crystal	system	functional	remark	result
magnesium oxide	Au-for-Mg substitution (Au_{Mg}), q = -1	r2SCAN + T-matrix	not checked against measurements; the defect's scattering is probably a little low; a weak resonance can come from the cell's size	ν_res for phonon scattering 1.8 THz
self-adatom on the (210) surface of face-centered cubic copper	surface reconstruction not considered	DFT (PBEsol)	not checked against measurements; this ideal face wouldn't be stable in equilibrium	energy of formation, E_f, measured from the bulk 0.01 eV
gas-phase reaction Ru(EtCp)(dmpd) + NH3 → Ru(EtCp)(NH2) + Hdmpd	dmpd: 2,4-dimethylpentadienyl	transition-state theory on ωB97M(2)//PBE0-D3(BJ)	not checked against measurements; the saddle lies below the separated products; the barrier from the reactants' complex may be much higher	decadic logarithm of the rate per molecule (s⁻¹) at T = 200 °C with 100 Pa of the co-reactant -16.0; decadic logarithm of the rate per molecule (s⁻¹) at T = 300 °C with 100 Pa of the co-reactant -11.4; decadic logarithm of the rate per molecule (s⁻¹) at T = 400 °C with 100 Pa of the co-reactant -8.1
single tungsten atom adsorbed on a suspended WSi2N4 monolayer	-	rev-vdW-DF2	such values missed their lab check	ε(1+/0) − Ev 0.73 eV; Ec − ε(1+/0) 1.35 eV; defect level ε(+1/0) with respect to the vacuum level -4.62 eV; ε(0/1-) − Ev 1.46 eV; Ec − ε(0/1-) 0.61 eV; defect level ε(0/-1) with respect to the vacuum level -3.88 eV
MoO2Br2_ads on molybdenum (321)	-	rev-vdW-DF2	this method missed its lab check; some starts fell apart, so it may be short-lived	adsorption energy ΔE_ads (exothermic negative) -6.47 eV; formation energy relative to Mo(s), HBr(g), H2O(g) and H2(g) -7.10 eV
non-crystalline InGaZnO4	Zn atom (bonded to 4 O; to 5 O without the defect; 2.54 Å from the defect) at an O vacancy (charge 0; the missing O was bonded to 1 In and 3 Zn; nearest metals Zn at 1.6 Å, Zn at 1.8 Å, In at 1.9 Å, Zn at 2.5 Å and Ga at 3.3 Å)	LAK on r2SCAN geometries	such values missed their lab check; a learned potential made the glass	⁶⁷Zn quadrupole coupling C_Q (eQV_zz/h) -24.3 MHz
hydroxylated monoclinic HfO2 (-111) facet with 2.3 terminal OH and 2.3 μ-OH groups per nm²	surface O atom (bonded to 2 Hf, and to C of the adsorbate; 0.8 Å below the adsorbate-free surface's top heavy atom) beside intact adsorbed CF3COOH, coverage 0.76 × 10¹⁴ cm⁻²	HSE06 ΔSCF on r2SCAN+rVV10 geometries	its lab check passed, but had no case like this; at best metastable, as a reacted form is lower; a bond of the surface opens	O 1s core-electron binding energy (CEBE) from the adsorbate-free substrate's vacuum level on a scale anchored to one measured line 536.82 eV; XPS chemical shift of O 1s from the substrate component 1.62 eV
HBr on clean β-Si3N4(0001)	coverage 0.67 per nm², reacted: split into Br (on Si) and H (on N), 1 Br-H bond opened	RPBE-D3//r2SCAN+rVV10	not checked against measurements; the surface is metastable, as it has a lower form; other products may be lower	reactive chemisorption energy, gas-phase reference (negative = exothermic) -3.22 eV
hexagonal rhenium diboride	-	r2SCAN + spin-orbit coupling + Boltzmann transport	the same calculation in r2SCAN missed its lab check	electron mean free path in the a direction at 295 K, as the ρλ product over the electron-phonon resistivity 13.7 nm; phonon-limited electron mean free path at 295 K along the c axis, calculated as ρλ divided by the phonon-limited resistivity 21.9 nm; a-axis electron mean free path at 295 K (current-weighted average) 14.6 nm; current-weighted electron mean free path along the c axis at 295 K 24.3 nm
amorphous In-Zn oxide (In:Zn = 1:5)	O atom (bonded to 4 Zn; 2.69 Å from the defect) at an O vacancy (charge 0; the missing O was bonded to 4 Zn; nearest metals Zn at 1.7 Å, Zn at 1.9 Å, Zn at 2.1 Å, Zn at 2.8 Å and Zn at 2.9 Å)	DFT (r2SCAN)	such values missed their lab check; a learned potential made the glass; it may ionize in a larger cell	C_Q (e²qQ/h) of ¹⁷O -1.85 MHz; quadrupolar asymmetry 0.44
clean RuAl(110) surface	surface Ru atom (bonded to H, 6 Al and 4 Ru, and to Si of the adsorbate; 0.1 Å above the adsorbate-free surface's top heavy atom) beside reacted SiH2I2 (split into SiH (on Ru), H (on Ru), I (on Ru) and I (on Al and Ru)), coverage 1.00 × 10¹⁴ cm⁻²	r2SCAN ΔSCF on r2SCAN+rVV10 geometries	its lab check passed, but had no case like this; other products may be lower	XPS chemical shift of Ru 3d5/2 from the substrate component 0.39 eV; initial-state Ru 3d5/2 chemical shift referenced to the substrate signal 0.28 eV; Ru 3d5/2 core-level shift from the substrate line (final-state part only) 0.11 eV
the reaction TiCl4* + SiI3* → TiCl3* + SiClI3* on Si-terminated TiSi(210) (axes b < c < a)	-	harmonic transition-state theory on optB88-vdW//rev-vdW-DF2	the same calculation in rev-vdW-DF2 missed its lab check on barriers; an adsorbate has partly split; close to its periodic image, so may depend on the cell's size; only an estimate, as no saddle converged	log10 of the forward rate coefficient in s⁻¹ per surface site at 200 °C, for unit coverages of the reactants -3.7; log10 of the forward rate coefficient in s⁻¹ per surface site at 300 °C, for unit coverages of the reactants -0.8; log10 of the forward rate coefficient in s⁻¹ per surface site at 400 °C, for unit coverages of the reactants 1.3; log10 kb (s⁻¹ per site, unit coverages) at 300 °C 3.3
bond cleavage in NH2NH* yielding NH2N* and H* on the Mo/N-terminated (001) facet of β-phase Mo2N	-	RPBE//rev-vdW-DF2	-	activation energy from the adsorbed reactant 1.34 eV
gas-phase reaction AlH(N(CH3)2)2 → AlH(N(CH3)2) + N(CH3)2	-	CCSD(T)//PBE0-D3(BJ)	not checked against measurements	298 K enthalpy of reaction 386.0 kJ mol⁻¹
gas-phase dissociative ionization e⁻ + Y(MeCp)3 → Y(MeCp)2⁺ + MeCp + 2 e⁻	-	r2SCAN-D4//ωB97X-D3(BJ)	not checked against measurements	minimum energy thermochemically required for the reaction at 0 K 8.43 eV
antipolar orthorhombic (Pbca) HfO2 with Al on 12.5% of the cation sites and compensating vacancies on 3.12% of the O sites, with the dopants filling adjacent cation planes in turn, normal to the polar phase's c axis	relaxed lattice, Hf28Al4O62 simulation cell	HSE06 on r2SCAN+rVV10 geometries	not checked against measurements	HOMO offset relative to the polar orthorhombic Pca2_1 phase, with levels aligned at the anions 0.01 eV; CBO with respect to the polar Pca21 phase, aligned at the anions 0.09 eV
H-passivated Si(100)-2×1 with each dimer atom bonded to one H	reaction Si-H* + Ge2H6 → Si-GeH3* + GeH4, 1.18 nm² periodic slab model	optB88-vdW//r2SCAN+rVV10	r2SCAN+rVV10 missed its lab check on barriers	surface reaction barrier starting from the adsorbed state 2.25 eV; ΔETS (vs. separated reactants) 1.79 eV
gaseous RuO2I2	name: diiododioxoruthenium	CCSD(T)//ωB97X-D3(BJ)	not checked against measurements; probably a little low, as the bonds to iodine come out too short	vertical electron affinity EA_v 2.55 eV; vertical detachment energy (VDE) of the anion 3.10 eV
gaseous AlH(NH3)	name: amminehydridoaluminium	PBE0-D3(BJ)//ωB97X-D3(BJ)	not checked against measurements	vertical ionization potential 6.73 eV; adiabatic ionization potential 6.44 eV
the gas-phase dissociation Sn(CH2tBu)Cl3 → SnCl3 + CH2tBu	-	B2GP-PLYP-D3(BJ)//ωB97X-D3(BJ)	not checked against measurements	0 K bond dissociation energy 2.90 eV
SiH3(ads) → SiH2(ads) + H(ads) on Si-terminated RhSi(011) (MnP type, axes b < a < c)	-	optB88-vdW//rev-vdW-DF2	not checked against measurements	energy change of the surface reaction, each species adsorbed on its own -0.14 eV
the gas-phase reaction Si(NMe2)3(OiPr) → SiH(NMe2)3 + Me2CO	-	ωB97M-V//PBE0-D3(BJ)	not checked against measurements	ΔH‡_298K for a single step 287.4 kJ mol⁻¹; single-step barrier height in Gibbs free energy at 298 K and 1 bar 291 kJ mol⁻¹; single-step barrier height in Gibbs free energy at 500 K and 1 bar 292 kJ mol⁻¹; single-step barrier height in Gibbs free energy at 700 K and 1 bar 293 kJ mol⁻¹
tetragonal (P42/nmc) ZrO2 with Y on 6.25% of the cation sites and compensating vacancies on 1.56% of the O sites	clamped to the polar phase's (111) plane at 0% biaxial strain, in its own lowest orientation, one quasi-random Zr30Y2O63 cell	HSE06 on r2SCAN+rVV10 geometries	not checked against measurements	highest occupied state relative to that of the polar Pca2_1 film (anion alignment) -0.15 eV; CBM relative to the polar Pca21 film's CBM, anion-aligned 0.68 eV
gas-phase dissociative electron attachment e⁻ + Zr(tBu)Cl3 → Zr(tBu)Cl2 + Cl⁻	-	r2SCAN-D4//ωB97X-D3(BJ)	not checked against measurements	minimum energy thermochemically required for the reaction at 0 K 1.49 eV